PBEsol ΔSCF on r2SCAN+rVV10 geometries run on amorphous HfO2 bearing 6.7 OH groups per square nanometer, surface Hf atom (bonded to 6 O, and to N of the adsorbate; 1.4 Å below the adsorbate-free surface's top heavy atom) beside intact adsorbed Sn(NMe2)4, coverage 0.84 per nm² (remark: its lab check passed, but had no case like this; one small patch, and a learned potential made the glass; its calibration, in a metal, may not carry over; at best metastable, as a reacted form is lower; a bond of the surface opens; less sure for a transition metal in a compound) finished: Hf 4f7/2 XPS peak position on a binding-energy scale zeroed at the adsorbate-free surface's vacuum level and calibrated with one measured line = 20.67 eV
r2SCAN ΔSCF on r2SCAN+rVV10 geometries run on α-cristobalite SiO2(101) surface with 4.9 single silanol groups per nm², Hf atom (in C12H15Hf; bonded to H and 10 C, and to O of the surface) of the adsorbed product of the step O-Hf(MeCp)2(OMe)* → O-HfH(MeCp)2* + H2C=O (earlier: Hf(MeCp)2Me(OMe) binds at O-H and loses Me as CH4), coverage 0.61 per nm² (remark: its lab check passed, but had no case like this; its calibration, in a metal, may not carry over; the product may have lower forms; less sure for a transition metal in a compound) finished: Hf 4f7/2 XPS peak position on a binding-energy scale zeroed at the adsorbate-free surface's vacuum level and calibrated with one measured line = 21.53 eV